formula  symmetry  system  theory  result
monoclinic RuO4  #15  +2% biaxial (001) strain at constant perpendicular cell length  DD-r²SCANH  theoretical minimum direct band gap 4.921 eV
triclinic Ag3NiCo3Ru  #1  ordered P1 structure with 40% unlike-atom pairs  PBEsol  total magnetic moment per atom 0.7 μB/atom